DFT results

r2SCAN run on Si at the Σ13 (510)[001] symmetric tilt grain boundary in fcc Cu, Cu substitutional site, 1.5 Å off the boundary plane, 1 solute/0.98 nm² (remark: this method missed its lab check) finished: segregation energy from substitutional solution in bulk copper (negative when the solute is bound) = -0.02 eV